DFT results

crystal, case, functional, remark, result
polar orthorhombic (Pca21) Hf0.5Zr0.5O2 with S on 1.56% of the anion sites, "stress-free, one quasi-random Hf16Zr16O63S cell, single domain, axis 1 the long one and 3 along the polarization as counted from fluorite", r2SCAN+rVV10, not checked against measurements, elastic stiffness constant C11 387 GPa; elastic stiffness constant C22 389 GPa; elastic stiffness constant C33 372 GPa; elastic stiffness constant C23 128 GPa; elastic stiffness constant C13 111 GPa; elastic stiffness constant C12 154 GPa
polar orthorhombic (space group No. 29) Hf0.5Zr0.5O2 co-substituted with Ga (3.12% of cation sites) and Sc (3.12% of cation sites) plus compensating O-site vacancies (1.56% of O sites), "zero external stress, one Hf15Zr15GaScO63 SQS supercell, one domain, index 1 for the long axis and 3 for the polar axis, pointing along P relative to fluorite", r2SCAN meta-GGA, not checked against measurements, elastic stiffness constant C11 344 GPa; elastic stiffness constant C22 390 GPa; elastic stiffness constant C33 393 GPa; elastic stiffness constant C23 129 GPa; elastic stiffness constant C13 102 GPa; elastic stiffness constant C12 134 GPa
"wz-GaN:Be,Zr with 4.17% Be and 4.17% Zr as percentages of all cation sites", "zero stress, one Ga44Be2Zr2N48 special quasirandom structure (SQS), single-domain", HSE06 hybrid DFT, not checked against measurements, elastic stiffness constant C11 351 GPa; elastic stiffness constant C12 133 GPa; elastic stiffness constant C13 103 GPa; elastic stiffness constant C33 375 GPa; elastic stiffness constant C44 96 GPa
polar Pca2₁ phase of HfO2 with 6.25 cat.% Ba and 12.5 cat.% Ta, "zero external stress, one Hf26Ta4Ba2O64 SQS supercell, one domain, index 1 for the long axis and 3 for the polar axis, pointing along P relative to fluorite", r2SCAN meta-GGA, not checked against measurements, elastic stiffness constant C11 287 GPa; elastic stiffness constant C22 349 GPa; elastic stiffness constant C33 338 GPa; elastic stiffness constant C23 112 GPa; elastic stiffness constant C13 80 GPa; elastic stiffness constant C12 109 GPa
wurtzite Zn0.67Mg0.33O with S on 8.33% of the anion sites, "stress-free, one quasi-random Zn32Mg16O44S4 cell, single domain", r2SCAN meta-GGA, not checked against measurements, elastic stiffness constant C11 195 GPa; elastic stiffness constant C12 109 GPa; elastic stiffness constant C13 97 GPa; elastic stiffness constant C33 192 GPa; elastic stiffness constant C44 42 GPa